Compound; Symmetry; Case; Functional; Remark; Result
wurtzite AlN; P63mc, #186; oxygen-on-nitrogen substitution next to a titanium-on-aluminum substitution, charge +1, spin 1/2, about Cs symmetry, nucleus: Al with 4 N at 1.89 to 1.90 Å, 3.18 Å from the atom with the most spin, mean of 2 alike; hybrid DFT (HSE06); -; "quadrupole coupling eQVzz/h of ²⁷Al 1.28 MHz; field-gradient asymmetry η 0.14; net spin on the atom (in its Voronoi cell) 0.004 electrons; net p spin on the atom (in its PAW sphere) 0.001 electrons"
corundum (Al2O3); -; yttrium-on-aluminum substitution next to a native oxygen interstitial, charge -1, spin 1/2, about C1 symmetry, nucleus: Al with 6 O at 1.84 to 2.02 Å, 1.84 Å from the atom with the most spin; r2SCAN on HSE06 geometries; this charge is never the stable one; "quadrupole coupling eQVzz/h of ²⁷Al -5.01 MHz; net spin on the atom (in its Voronoi cell) -0.007 electrons"